First-principles data

Crystal, Symmetry, System, Theory, Result
Zn2CdS3, P3m1, with the lattice vectors of MgZn2S3, DFT (PBEsol), average nearest-neighbor distance ⟨d_NN⟩ 2.322 Å; mean distance between the cadmium site and the 4 closest atoms 2.457 Å
CoCrS2Cl2, -, sheet, DFT (PBEsol), average nearest-neighbor distance ⟨d_NN⟩ 2.273 Å; out-of-plane distance between the outermost atoms 5.239 Å; a-axis length 3.320 Å; b-axis length 4.531 Å; mean distance between the chlorine site and the 2 closest atoms 2.296 Å
Ag8SnSe6, Pmn21, "+3% biaxial strain in the (001) plane, other dimensions held", DFT (PBE), average nearest-neighbor distance ⟨d_NN⟩ 2.628 Å; smallest first-neighbour distance of selenium 2.565 Å; longest center-to-vertex distance in the Se coordination polyhedron 2.986 Å
SnGeSeTe, Pm, "[100], [010] shear strain component = +1.8%", r2SCAN+rVV10, average nearest-neighbor distance ⟨d_NN⟩ 2.671 Å; smallest first-neighbour distance of germanium 2.528 Å; longest center-to-vertex distance in the Ge coordination polyhedron 2.771 Å
Sn3Si5, P-43m, on the lattice of Sn3Ge5, r2SCAN meta-GGA, average nearest-neighbor distance ⟨d_NN⟩ 2.542 Å; mean distance between the silicon site and the 4 closest atoms 2.582 Å
Mo3WO12, Pm, "[010], [100] shear strain component = +2.25%", rev-vdW-DF2, average nearest-neighbor distance ⟨d_NN⟩ 1.778 Å; smallest first-neighbour distance of molybdenum 1.680 Å; longest center-to-vertex distance in the Mo coordination polyhedron 2.130 Å
MgZnSiO4, I212121, +3% shear strain between [010] and [100], DFT (PBEsol), average nearest-neighbor distance ⟨d_NN⟩ 1.737 Å; smallest first-neighbour distance of magnesium 1.961 Å; longest center-to-vertex distance in the Mg coordination polyhedron 1.980 Å
NbCr3Li2O8, R-3m, with the lattice vectors of Li2Ti3NbO8, DFT (PBE), average nearest-neighbor distance ⟨d_NN⟩ 2.013 Å; mean distance between the chromium site and the 6 closest atoms 2.029 Å
NbScSr2O6, Amm2, "+3% biaxial strain in (010), no Poisson relaxation", DFT (PBEsol), average nearest-neighbor distance ⟨d_NN⟩ 2.099 Å; smallest first-neighbour distance of oxygen 1.893 Å; longest center-to-vertex distance in the O coordination polyhedron 2.240 Å
Ni3PtSi4, Pm, "-1.5% biaxial strain in (100), no Poisson relaxation", DFT (PBE), average nearest-neighbor distance ⟨d_NN⟩ 2.303 Å; smallest first-neighbour distance of nickel 2.244 Å; longest center-to-vertex distance in the Ni coordination polyhedron 2.756 Å
Nb2CN, P4/mmm, "[110], [001] shear strain component = +0.75%", DFT (PBEsol), average nearest-neighbor distance ⟨d_NN⟩ 2.206 Å; smallest first-neighbour distance of nitrogen 2.206 Å; longest center-to-vertex distance in the N coordination polyhedron 2.207 Å
WC, P6_3mc, with the lattice vectors of WN, DFT (PBEsol), average nearest-neighbor distance ⟨d_NN⟩ 1.995 Å; mean distance between the carbon site and the 4 closest atoms 2.043 Å
ZrSeTe, -, "2D sheet, biaxial strain ε_∥ = +3%", DFT (PBEsol), average nearest-neighbor distance ⟨d_NN⟩ 2.757 Å; out-of-plane distance between the outermost atoms 3.263 Å; smallest first-neighbour distance of tellurium 2.919 Å; longest center-to-vertex distance in the Te coordination polyhedron 2.919 Å
Pt2GeSi, Pmc21, +1.5% shear strain between [100] and [001], DFT (PBE), average nearest-neighbor distance ⟨d_NN⟩ 2.447 Å; smallest first-neighbour distance of silicon 2.404 Å; longest center-to-vertex distance in the Si coordination polyhedron 3.006 Å
GeSi4C5, R3m, with the lattice vectors of SnSi4C5, DFT (PBE), average nearest-neighbor distance ⟨d_NN⟩ 1.949 Å; mean distance between the germanium site and the 4 closest atoms 2.003 Å
GeSiO4, P-42_1m, "uniaxial ε_[001] = +1.5%, ε_⊥ = 0", DFT (PBEsol), average nearest-neighbor distance ⟨d_NN⟩ 1.810 Å; smallest first-neighbour distance of oxygen 1.792 Å; longest center-to-vertex distance in the O coordination polyhedron 1.896 Å
SI, Aea2, with the lattice vectors of SBr, r2SCAN+D3(BJ), average nearest-neighbor distance ⟨d_NN⟩ 2.219 Å; d_avg (I site to first-shell neighbours) 2.491 Å
ZrS2, P-3m1, with the lattice vectors of TiS2, PBE+D3(BJ), average nearest-neighbor distance ⟨d_NN⟩ 2.493 Å; mean distance between the zirconium site and the 6 closest atoms 2.493 Å
BiYNa, I4/mmm, "-4.5% biaxial strain in (001), no Poisson relaxation", DFT (PBE), average nearest-neighbor distance ⟨d_NN⟩ 3.091 Å; smallest first-neighbour distance of bismuth 3.122 Å; longest center-to-vertex distance in the Bi coordination polyhedron 3.260 Å
In5As3Sb2, R3m, with the lattice vectors of Ga5As3Sb2, DFT (PBE), average nearest-neighbor distance ⟨d_NN⟩ 2.542 Å; mean distance between the indium site and the 4 closest atoms 2.577 Å
W3HfC2, P6_3/mmc, "+2% biaxial strain in (0001), no Poisson relaxation", DFT (PBEsol), average nearest-neighbor distance ⟨d_NN⟩ 2.297 Å; smallest first-neighbour distance of hafnium 3.077 Å; longest center-to-vertex distance in the Hf coordination polyhedron 3.099 Å
Mn2LiNaO4, P2/m, with the lattice vectors of NaLiCo2O4, DFT (PBE), average nearest-neighbor distance ⟨d_NN⟩ 1.990 Å; mean distance between the manganese site and the 6 closest atoms 1.998 Å
HgCdSeTe, P3m1, "-3% biaxial strain in (0001), no Poisson relaxation", r2SCAN meta-GGA, average nearest-neighbor distance ⟨d_NN⟩ 2.659 Å; smallest first-neighbour distance of mercury 2.668 Å; longest center-to-vertex distance in the Hg coordination polyhedron 2.784 Å
Pt5CoFe6, P4/mmm, with the lattice vectors of Fe6CoNi5, DFT (PBEsol), average nearest-neighbor distance ⟨d_NN⟩ 2.450 Å; mean distance between the platinum site and the 12 closest atoms 2.489 Å